DFT results

[PBEsol at r2SCAN's lattice] cubic boron nitride, complex of O incorporated on the N sublattice and C incorporated on the N sublattice, Cs-symmetric defect, net charge 0: mean distance from C to 4 B neighbours (for the defect's C) = 1.551 Å, mean distance from O to 3 B neighbours (for the defect's O) = 1.616 Å